Simulation summary

copper (Cu) in No. 225, interstitial B paired with Co substituting for Cu, 108-site supercell, 4.04 Å apart, sharing 1 host neighbour, B beside 6 Cu; r²SCAN (remark: a lower filling of the d orbitals may be missing); magnetic moment on the Co atom: 1.87 μB; magnetic moment on the B atom: 0.00 μB
ruthenium (Ru) in No. 194, Co solute atom at the (0001) surface, unreconstructed, with the B step (close-packed, with a triangular microfacet), on the vicinal (01-19) surface with terraces 10.5 Å wide on average, between A and B steps in turn, one Co per 8.1 Å of step, with Co as an adatom on the terrace, in an fcc hollow; GGA-PBEsol; magnetic moment on the Co atom: 1.7 μB
niobium disilicide (NbSi$_2$) in No. 180, cobalt replacing niobium (CoNb); PBEsol on r²SCAN geometries; magnetic moment on the Co atom: 0 μB
trinickel silicide (Ni$_3$Si) in No. 221, cobalt diffusion by exchange with a vacancy, on Ni's site, paired with a vacancy of Ni; optB86b-vdW on r²SCAN geometries; local magnetic moment on Co in the transition state: 0.49 μB